With QSGW, we obtain for AgGaS2 in P3m1 a calculated VBM–CBM gap of 2.28 eV. In the lab, AgGaS2 (chalcopyrite, I-42d) shows a band gap of 2.73 eV (300 K).
Calculations on GaAlAu₂SSe₃ in P1 (constrained to the Ag₂AlGaSSe₃ lattice) with r2SCAN yield a modulus of rigidity (Hill average) of 16.63 GPa, a Young's modulus (Voigt–Reuss–Hill average) of 43.54 GPa, a Voigt-Reuss-Hill Poisson ratio ν_VRH of 0.309, a polycrystalline longitudinal elastic wave velocity vl of 3.012 km/s and a transverse elastic wave velocity in the polycrystal of 1.583 km/s.
Calculations on NbCo4Al3 in P4/mmm with LDA+SOC yield a mean density of states in a window of roughly ±0.2 eV centred on EF of 0.424 states/eV per atom.
Calculations on In₅Cu₂Ag in Cm (-1.6% isotropic strain within the (001) plane) with HSE12 yield a cell volume per atom of 20.6 Å^3/atom.
With PBEsol+DMFT, we obtain for VPt4 in C2/m (on the lattice of VAu4) a maximum PM-phase persistent d-shell moment of 0.569 μB, a maximum short-time (τ = 0) d-shell moment of 2.013 μB and a quasiparticle mass renormalisation of 1.153.
Calculations on La₄O₃ in I4/mmm with WC yield a calculated VBM–CBM gap of 0.00 eV.
Calculations on La₄PSbAs₂ in Cmmm (biaxially strained by -2.25% in the (001) plane, cell otherwise fixed) with PBEsol yield a calculated VBM–CBM gap of 0.00 eV.
With HSE06, we obtain for Sr2Pt3ZnSb4 in P-4m2 (remark: doubtful: it includes the strain energy of another functional's geometry) a formation energy from the elements of -0.83 eV atom⁻¹.